Computed values

Compound; Case; Theory; Remark; Result
hydroxylated monoclinic HfO2(-111), with 2.3 terminal OH and 2.3 bridging OH per nm²; "surface Hf atom (bonded to 7 O; 1.8 Å below the adsorbate-free surface's top heavy atom) beside intact adsorbed TaF5, coverage 0.76 per nm²"; HSE06 ΔSCF on r²SCAN+rVV10 geometries; "its lab check passed, but had no case like this; partly dissociated, with a bond stretched by over 18%; a bond of the surface opens; less sure for a transition metal in a compound"; ΔBE(Hf 4f7/2) vs. the substrate peak 0.01 eV
amorphous SiO2 with 4.1 OH per nm²; Hf atom (bonded to 4 O, and to O of the surface) of intact adsorbed Hf(OiPr)4, coverage 0.34 per nm²; PBEsol ΔSCF on r²SCAN+rVV10 geometries; "not checked against measurements; one small patch, and a learned potential made the glass; the surface is metastable, as it has a lower form; at best metastable, as a reacted form is lower; less sure for a transition metal in a compound"; core-level Hf 4f7/2 binding-energy shift (relative to Hf bonded to 4 O in gaseous Hf(OiPr)4) 0.15 eV